Mg4AlGaO7 (P63/mmc)
functional: SevenNet-0 (machine-learned potential)
compression modulus: 141 GPa

ScCu2Co (P4/mmm)
functional: DFT (PBEsol)
mean atomic volume: 12.8 A^3/atom

K4ThO4 (C2/m)
functional: r2SCAN meta-GGA
arithmetic mean of the Voigt and Reuss shear moduli: 16.76 GPa
isotropic Young's modulus in the Voigt–Reuss–Hill (VRH) scheme: 42.64 GPa
Hill-averaged Poisson ratio: 0.272
polycrystalline longitudinal sound velocity: 3.657 km s⁻¹
polycrystalline shear wave velocity: 2.046 km s⁻¹

CaBi2SiO6 (R3)
functional: DFT-LDA
formation energy: -2.35 eV per atom